Simulation summary

EAM (force field) run on Ag1 Cu1 Pt4 Ti4 (Pmm2) (remark: doubtful: the cell and its end members may not have kept one structure) finished: ΔH_mix relative to Pt4AgCu5 (Pmmm) and Pt4AgTi5 (Pmmm) = -18.55 meV atom⁻¹